PBEsol run on cadmium titanate [No. 36] finished: wavenumber of the lowest-lying optical phonon at the Brillouin zone centre (negative if imaginary) = -97.94 cm-1, mean electronic dielectric constant ε_∞ = 6.783, orientationally averaged refractive index in the long-wavelength limit = 2.604
SevenNet-l3i5 (machine-learned potential) run on Lu3CuO6 [No. 2] finished: wavenumber of the lowest-lying optical phonon at the Brillouin zone centre (negative if imaginary) = 88.90 cm-1
PBEsol run on strontium iodide [No. 189] finished: wavenumber of the lowest-lying optical phonon at the Brillouin zone centre (negative if imaginary) = 30.28 cm-1, mean electronic dielectric constant ε_∞ = 4.812, orientationally averaged refractive index in the long-wavelength limit = 2.194, extraordinary minus ordinary refractive index = -0.026; vs expt.: SrI2 (Pbca): refractive index 2.05 (at 435 nm, Eu-doped scintillator, at emission maximum)
PET-OMat-S (machine-learned potential) run on HfMoSn2S8 [No. 12] finished: wavenumber of the lowest-lying optical phonon at the Brillouin zone centre (negative if imaginary) = -25.74 cm-1